Simulation summary

the aqueous cleavage of the Si-C bond of Si(OH)3-C≡CH (a cluster model of a low-k film, as made or after a plasma) by HF2⁻ (3 additional explicit water molecules, 1 M etchant, associative mechanism) was studied in ωB97M-V/SMD//B3LYP-D4 (remark: this method missed its lab check; B3LYP-D4 and ωB97M-V disagree, so the saddle may be misplaced), where its gas-phase ΔEel part of the activation Gibbs energy at 25 °C equals -89.7 kJ/mol, its continuum solvation contribution to ΔG‡ at 25 °C equals 77.4 kJ/mol, its ΔZPE‡ at 25 °C equals 11.9 kJ/mol, its thermal enthalpy part of the Gibbs energy barrier at 25 °C equals -2.1 kJ/mol and its entropic barrier −TΔS‡ at 25 °C equals 56.6 kJ/mol.